MgPb2SSe2 in Imm2, No. 44, -0.75% uniaxial strain along [100]
functional: optB88-vdW
average volume per atom: 26.2 Å^3/atom

BaCoP2Pt in I-4m2, No. 119
functional: vdW-DF2
average volume per atom: 21.7 Å^3/atom